## 3C-SiC (F-43m), C on Si's site next to N on C's site, 3C polytype, charge 0, C3v symmetry
HSE06 at r2SCAN's lattice results
mean C–C distance (defect C to 3 neighbours): 1.568 angstrom
mean N–Si distance (defect N to 3 Si neighbours): 1.774 angstrom